Computed values

## unfunctionalized GaN(10$\bar{1}$0), ordered monolayer of the thiol C11H22S (R-SH → RS* + H*, R = undec-10-enyl, H* on a surface anion), coverage 4.06 molecules nm⁻², 2 per surface cell
rev-vdW-DF2 results
remark: not checked against measurements
SAM formation energy per molecule vs the unfunctionalized surface and gas-phase precursor (negative if exothermic): -3.50 eV
reaction energy per unit area relative to the uncoated surface and gas-phase molecules (negative = favorable): -14.2 eV/nm²

## near-surface diffusion of atomic F into the Cu(111) slab, F_ads → F_sub for the weakest-bound of 3 adatoms per cell (5.9 atoms nm⁻²), minimum-energy sites, subsurface site taken within the first 2.15 Å, coadsorbates staying on the surface
rev-vdW-DF2 + harmonic transition-state theory results
remark: not checked against measurements; a lower route may have been missed; rough, as the saddle is mainly a motion of other atoms; the saddle leads to a state with another adatom moved
base-10 logarithm of the rate constant in s⁻¹ at 200 °C: -12.1
base-10 logarithm of the rate constant in s⁻¹ at 300 °C: -7.8
base-10 logarithm of the rate constant in s⁻¹ at 400 °C: -4.8

## aqueous SiF$_{3}$-NHCH$_{3}$ + HF$_{2}$⁻ reaction (Si–N cleavage, SiCN cluster model), 3 additional explicit water molecules, 1 M etchant, associative mechanism
PBE0-D3(BJ)/SMD//B3LYP-D4 results
remark: this method missed its lab check; the change with temperature is unreliable; ωB97M-V's Si-N barriers are far below those from measured etch rates
decadic logarithm of the Eyring–Polanyi rate per bond in s⁻¹ at 80 °C with etchant at 1 mol dm⁻³: 4.2

## β-Ga2O3 (C2/m), Be on Ga's site, charge 0, spin 1/2, on the Ga site with 4 O at a mean 1.84 Å, about Cs symmetry, nucleus: O with 1 Be at 1.98 Å and 2 Ga at 2.09 Å, with the most spin
DD-PBE0 on HSE06 geometries results
¹⁷O A$_{iso}$: -52.9 MHz
¹⁷O anisotropic HFCC A$_{aniso}$ (A∥ = A$_{iso}$ + 2A_aniso): -134 MHz
C$_{Q}$(¹⁷O): -14.4 MHz
atomic spin population (Voronoi partitioning): 0.925 electrons

## hydrogen-passivated silicon (110) surface outside the reaction site, reaction I* + H* → HI(g) (recombinative desorption) at two top atoms that face each other across a trough (Si-I and Si-H), 1.25 nm² slab cell
HSE06-D3(BJ)//r²SCAN+rVV10 results
remark: not checked against measurements
net reaction energy to the desorbed, separated products: 3.32 eV

## bare NiO(100), ligand transfer O* + Hacac → O-H* + acac*, which hands acac to a top Ni atom (originally bonded to 5 O), 1.38 nm² cell
ωB97M-V//r²SCAN+rVV10 results
remark: not checked against measurements
adsorption energy before reaction (negative if bound): -1.16 eV
reaction energy referenced to the separated reactants: -1.40 eV

## alpha-cristobalite SiO$_{2}$ (101) surface carrying 4.9 × 10¹⁴ single silanols/cm², band of the C-C stretch of CH3 bonded to C (mixed with the N-C stretch of CH2 bonded to C and N; rock of CH3 bonded to C; the lower in wavenumber of 2 such; one mode per cell) at the reacting site before the step O-Hf(NEtMe)(OH)2* + H2O → O-Hf(OH)3* + HNEtMe (earlier: Hf(NEtMe)4 binds at O-H and loses NEtMe as HNEtMe, then H2O replaces the grafted group's NEtMe with OH, releasing HNEtMe (twice)), lateral cell size 1.6 nm²
PBEsol results
remark: not checked against measurements
infrared band strength per cell for out-of-plane polarisation: 24 km/mol

## surface reaction H$_{2}$O(ads) → OH(ads) + H(ads) on Cp-covered Ir(211) (1.6 Cp nm⁻²), simulation cell of 1.82 nm² in the surface plane
RPBE//rev-vdW-DF2 results
E$_{a}$ from the adsorbed reactant: 0.56 eV
transition-state energy relative to the separately adsorbed products: 1.21 eV

## In-Ga-Zn oxide (amorphous, 5:1:6 metal atomic ratio), metal with a share of the trapped electrons at an O vacancy holding one H (charge -1; with two electrons trapped on metals)
HSE06 on r²SCAN geometries results
remark: such values missed their lab check, which had only other elements; a learned potential made the glass; most sites may ionize in a larger cell; some sites aren't minima in HSE06; some sites include a lasting rearrangement of the glass; most sites are probably less stable than at charge +1
¹¹⁵In C_Q magnitude (mean of the 11 sites with 4 O neighbors): 251 MHz

## adsorbed AlH(CH$_{3}$) on RhAl(110) (mixed Al/Rh termination, CH$_{2}$CHCH$_{2}$ precoverage 3.0 nm⁻²), simulation cell of 1.01 nm² in the surface plane
RPBE//rev-vdW-DF2 results
remark: the same calculation in rev-vdW-DF2 missed its lab check on clean surfaces; a bond is so stretched that an adsorbate may be little more than its pieces
change in E$_{ads}$ with respect to the pristine surface (positive = less strongly bound): 0.41 eV

## a shorted capacitor of polar (Pca21) HfO2 (001) between Ni-ended NiSi2(001) electrodes, 8 cation planes thick, fluorite-type NiSi2 strained to fit the film, abrupt single-domain model, polarization counted from cubic fluorite
RPBE on r²SCAN+rVV10 geometries results
remark: the same calculation in HSE06 missed its lab check; the electrode is strained by up to 6.7%
φ$_{Bp}$ at the interface where P points from the film into the electrode: 1.57 eV

## platinum dialuminide (#225), C1 structure, uniaxially strained normal to (100) with the lateral cell frozen
r2SCAN results
min. phonon freq. (24% tensile strain, small-supercell q-points, excl. Γ acoustic modes, imaginary if < 0): 0.23 THz